Computed values

Compound  Space group  Case  Functional  Strain-induced change in total energy [meV per atom]  Average in-plane normal stress (+ tensile, − compressive) [GPa]
Pt3Pd3GeSi2  P-62m  biaxial ε_∥ = +2.4%, (0001) plane  PET-OMat-S (machine-learned potential)  8.951  3.408